Calculated properties

We ran DD-RSH-CAM on interstitial Ta (Ta(i)) in monoclinic Al7BN8 (No. 8) (an ordered alloy) (remark: the guest may have taken a host atom's site) and found that its r_min(Ta–N), charge state q = +3 is 1.96 angstrom and its r_min(Ta–N), charge state q = +2 is 2.05 angstrom.